| Compound | Case | Theory | Remark | Energy of the dissociated state (two OH groups) relative to the molecular state [eV] |
|---|---|---|---|---|
| one added water molecule (whole or as two hydroxyls) in amorphous In-Ga-Zn oxide (In:Ga:Zn = 2:1:1) | at a site beside a void where it rests at charge 0 as two hydroxyls, with O bonded to In at 2.14 Å, In at 2.14 Å, and O bonded to Zn at 2.06 Å, In at 2.12 Å | HSE06 (relaxed in HSE06) | a learned potential made the glass; not checked against measurements, and a related check on crystals missed; one site in one model | -0.48 |